TlTmIn2Cl6 (space group R-3, no. 148); r²SCAN+rVV10; ab-plane effective electron mass: 1.4 m_e; m_e* along c: 0.44 m_e
LaZnIn2 (space group Cmcm); r²SCAN; magnitude of C_Q(Zn): 3.28 MHz; highest zero-field quadrupole resonance frequency of the Zn nuclei: 0.889 MHz; main component V_zz of the EFG tensor at In: 5.89 ×10²¹ V/m²; electric field gradient asymmetry η at the indium nucleus: 0.28; magnitude of C_Q(In): 110 MHz; highest zero-field quadrupole resonance frequency of the In nuclei: 18.2 MHz
Mg8InSn4 (space group Pm-3m, no. 221); r²SCAN; CIE 1976 lightness: 80; color coordinate a*: 3; CIELAB b* (+ yellow, − blue): -8; metric chroma C*_ab: 8
Cu2AuF6 (space group C2/c, no. 15); r²SCAN+U; calculated smallest valence-to-conduction band separation at the same k-point: 1.24 eV; calculated band gap including spin-orbit coupling: 1.10 eV
Pd8Si (space group I4/mmm, no. 139); r²SCAN; imaginary part of the dielectric constant due to interband transitions at 0.5 eV: 108; imaginary part of the dielectric constant due to interband transitions at 0.75 eV: 59; imaginary part of the dielectric constant due to interband transitions at 1 eV: 40; imaginary part of the dielectric constant due to interband transitions at 1.25 eV: 30; imaginary part of the dielectric constant due to interband transitions at 1.5 eV: 24; imaginary part of the dielectric constant due to interband transitions at 2 eV: 18
Ag7Sb9O25 (space group R3m, no. 160); r²SCAN; average volume per atom: 13.2 A^3/atom
Sr4SnRuO8 (space group P4/mmm); r²SCAN; mean atomic spin moment of ruthenium including its induced spin density: 2.02 Bohr magnetons
K2IrTe3O12 (space group C2/m, no. 12); r²SCAN; average Bader charge of K: 0.92 e; average Bader charge of Ir: 1.93 e; average Bader charge of Te: 3.44 e; average Bader charge of O: -1.17 e
MgTi5Pt6 (space group Immm); r²SCAN; electronic density of states at the Fermi level N(E_F): 0.64 per eV per atom
Na3DyCl6 (space group P21/c, no. 14); r²SCAN+rVV10; elastic tensor component C11: 34.9 GPa; elastic tensor component C12: 19.7 GPa; elastic tensor component C13: 14.5 GPa; elastic tensor component C22: 53.4 GPa; elastic tensor component C23: 16.3 GPa; elastic tensor component C33: 41.4 GPa
Ag2SnTe3 (space group Fdd2); r²SCAN+rVV10; elastic tensor component C11: 59.2 GPa; elastic tensor component C12: 27.5 GPa; elastic tensor component C13: 36.7 GPa; elastic tensor component C22: 66.6 GPa; elastic tensor component C23: 37.8 GPa; elastic tensor component C33: 49.7 GPa
KHg2PdBr8 (space group P-1); r²SCAN+rVV10; energy offset ΔE to the next same-spin valence band: 0.27 eV